Calculated properties

- BiLuSr2O6 (R-3), W substitutional on Bi, 1 in 4: HSE06 (remark: doubtful: it includes the strain energy of another functional's geometry) substitutional energy -4.45 eV